- UPa₂Rb₃As₆ in C2/m, #12: r2SCAN+rVV10 volume 31.0 Å3/atom